compound & symmetry & case & method & remark & result \\
\hline
Ga$_2$In$_4$NPSb$_4$ & No. 25 & - & PBEsol & - & D(E) averaged from about 0.4 eV below to about 0.4 eV above E$_F$ 0.157 states/eV per atom; max. Γ phonon freq. (computed cell) 483.6 1/cm \\
Al$_3$NiPtRu & No. 99 & - & SCAN & - & D(E) averaged from about 0.4 eV below to about 0.4 eV above E$_F$ 0.287 states/eV per atom \\
AuSr$_2$ & No. 58 & +2.4% isotropic strain within the (010) plane & PET-MAD-S 1.6 (machine-learned potential) & without LO-TO splitting & highest Γ-point phonon frequency 124 1/cm \\
Rb$_4$H$_4$TeS$_3$ & No. 8 & - & PBEsol & - & mass density 3.199 g/cm³; average nearest-neighbour interatomic distance 2.008 Å; lattice constant a 14.09 Å; b-axis length 5.318 Å; c-axis length 9.746 Å; angle between the a and c axes of the conventional cell 125.9 deg \\
AlGaMgSeSTe$_2$ & No. 1 & +1.5% isotropic strain within the (010) plane & r2SCAN & - & lowest Γ-point phonon frequency excluding acoustic modes (imaginary reported as negative) 67.65 1/cm; direction-averaged optical dielectric constant 5.986; directionally averaged long-wavelength refractive index 2.447 \\
Ga$_2$InBSb$_4$ & No. 6 & +2% isotropic strain within the (001) plane & r2SCAN & - & lattice constant a 7.555 Å; b-axis length 4.323 Å; c-axis length 7.422 Å; mass density 5.510 g/cm³; average nearest-neighbour interatomic distance 2.524 Å; shortest In–neighbor distance in the first coordination shell 2.748 Å \\
Pd$_2$Ta & No. 71 & - & SCAN+rVV10 & - & D(E) averaged from about 0.2 eV below to about 0.2 eV above E$_F$ 0.553 states/eV per atom; Fermi-surface average of v$_F$ 5.367 10⁵ m/s \\
Pd$_2$Ti$_2$GeSi & No. 160 & +2.4% (0001) biaxial strain, out-of-plane dimension fixed & HSE06 & - & computed E$_g$ 0.87 eV \\
Fe$_5$V$_3$ & No. 155 & in the Mn$_3$Fe$_5$ lattice & r2SCAN & doubtful; without LO-TO splitting & highest Γ-point phonon frequency 269 1/cm \\
Ga$_2$In$_2$As$_3$Sb & No. 156 & P = 1.5 GPa & GFN1-xTB (tight binding) & - & lowest Γ-point phonon frequency excluding acoustic modes (imaginary reported as negative) -27.14 1/cm \\
HfAl$_2$ZnN$_4$ & No. 121 & - & HSE06 & - & bulk modulus B$_0$ 182 GPa \\
β-GaS & P63/mmc & +1% uniaxial strain along [11-20] & r²SCAN+D3(BJ) & - & lowest Γ-point phonon frequency excluding acoustic modes (imaginary reported as negative) 21.70 1/cm \\